First-principles data

| crystal | system | theory | remark | shortest bond from adsorbate As to surface Hf [Å] | largest change in As-H bond length on adsorption [Å] |
|---|---|---|---|---|---|
| AsH$_{3}$ on amorphous HfO$_{2}$ bearing 6.7 nm⁻² F | coverage 0.84 per nm², intact | r2SCAN+rVV10 | one small patch, and a learned potential made the glass; the surface is metastable, as it has a lower form; a bond of the surface opens | 2.92 | -0.018 |